DFT results

Mn6N (space group C2/m); r2SCAN; net magnetic moment μ 0.00 μB per atom